{"compound": "hexagonal TiTa2B6", "space_group": "P6/mmm", "method": "PBEsol", "lowest optical phonon at the zone centre (negative if imaginary) [cm⁻¹]": 183.0, "resistivity from phonons at 300 K (in the basal plane) [μΩ cm]": 5.689, "resistivity from phonons at 300 K (along c) [μΩ cm]": 5.502, "electron-phonon coupling constant λ": 0.360, "electrons' mean free path at 300 K [nm]": 14.55}
{"compound": "tetragonal AlCuCl4", "space_group": "I-4", "method": "HSE06+BSE", "binding energy of the lowest direct exciton [eV]": 1.405, "energy of the lowest bright exciton [eV]": 3.290, "refractive index at 589 nm with excitons": 1.781}
{"compound": "tetragonal SnAg2BeS4", "space_group": "I-42m", "method": "PBEsol", "remark": "without LO-TO splitting", "top optical phonon [cm-1]": 556}
{"compound": "rhombohedral IrV2C", "space_group": "R3m", "system": "uniaxial [11-20] strain of -0.5%", "method": "r2SCAN", "remark": "without LO-TO splitting", "top optical phonon [cm-1]": 739}
{"compound": "tetragonal RbK2OBr", "space_group": "P4/mmm", "method": "PBEsol", "volume [Å³/atom]": 29}
{"compound": "cubic Co2TiSi", "space_group": "Fm-3m", "method": "PBEsol", "volume [Å³/atom]": 11}
{"compound": "tetragonal InZn3Sr", "space_group": "I4mm", "method": "r2SCAN", "density of states within about 0.2 eV of the Fermi level [states/eV per atom]": 0.425}
{"compound": "cubic GaFe2Ti", "space_group": "Fm-3m", "method": "r2SCAN", "remark": "doubtful", "lowest optical phonon at the zone centre (negative if imaginary) [cm⁻¹]": 116.8}
{"compound": "SrAlGaPo4", "space_group": "I222", "method": "PET-MAD-S 1.6+D3(BJ) (machine-learned potential)", "shear modulus (Hill average) [GPa]": 15.56, "Young's modulus (Hill average) [GPa]": 39.19, "Poisson's ratio (Hill average)": 0.259, "longitudinal speed of sound in a polycrystal [km/s]": 2.627, "transverse speed of sound in a polycrystal [km/s]": 1.498, "elastic Debye temperature [K]": 151.7}
{"compound": "BaTiS3", "space_group": "C2/m", "method": "r2SCAN", "density [g/cm³]": 3.992, "mean distance to the nearest neighbour [Å]": 2.588, "lattice constant a [Å]": 11.78, "lattice constant b [Å]": 6.782, "lattice constant c [Å]": 5.895, "β of the conventional cell [°]": 96.13}
{"compound": "tetragonal IrZr2", "space_group": "I4/mcm", "method": "OFR2", "volume [Å³/atom]": 20}
{"compound": "tetragonal BiSrNa2F", "space_group": "P4/mmm", "method": "PET-MAD-S 1.6 (machine-learned potential)", "shear modulus (Hill average) [GPa]": 28.36, "Young's modulus (Hill average) [GPa]": 68.14, "elastic constant C11 [GPa]": 85.22, "elastic constant C12 [GPa]": 16.19, "elastic constant C13 [GPa]": 16.39, "elastic constant C33 [GPa]": 74.59}
{"compound": "orthorhombic B3N2P", "space_group": "Imm2", "system": "(100) in-plane biaxial strain of +1.2%", "method": "PBEsol", "remark": "without LO-TO splitting", "top optical phonon [cm-1]": 962}
{"compound": "trigonal Al2CuNi", "space_group": "P3m1", "method": "EAM (force field)", "remark": "doubtful: it relaxed to a cell whose proportions differ from the given one's by over 8%", "elastic constant C44 [GPa]": 30.55, "Poisson's ratio (Hill average)": 0.337, "longitudinal speed of sound in a polycrystal [km/s]": 4.760, "transverse speed of sound in a polycrystal [km/s]": 2.363, "elastic Debye temperature [K]": 326.9}
{"compound": "tetragonal CoIrTiGe", "space_group": "I-4m2", "method": "LDA", "theoretical band gap [eV]": 0.0}
{"compound": "tetragonal PtNi", "space_group": "P4/mmm", "system": "at the lattice parameters of RuPt", "method": "PET-OMat-S (machine-learned potential)", "lowest optical phonon at the zone centre (negative if imaginary) [cm⁻¹]": 125.3}
{"compound": "SnPbHf2O6", "space_group": "R3m", "method": "r2SCAN", "mean electron mass [m_e]": 0.38}
{"compound": "monoclinic PbThCs2SeS3", "space_group": "Pm", "method": "r2SCAN+SOC", "energy of formation [eV/atom]": -1.6}
{"compound": "tetragonal GaCuNi2", "space_group": "P4/mmm", "method": "RPA@r2SCAN", "energy of formation [eV/atom]": -0.3}
{"compound": "tetragonal VTaGe", "space_group": "P4/nmm", "method": "PBEsol", "volume [Å³/atom]": 15}
{"compound": "tetragonal SrB2C2", "space_group": "I4/mcm", "method": "HSE06", "theoretical smallest direct gap [eV]": 1.409}
{"compound": "Sr2Pd2Mn2SiGe3", "space_group": "C2", "method": "HSE06", "remark": "doubtful", "volume [Å³/atom]": 20}
{"compound": "trigonal Mo2C", "space_group": "P-3m1", "method": "HSE06", "density of states within about 0.4 eV of the Fermi level [states/eV per atom]": 0.432}
{"compound": "Cu3O", "space_group": "P-31m", "method": "MACE-MPA-0 (machine-learned potential)", "energy of formation [eV/atom]": -0.2}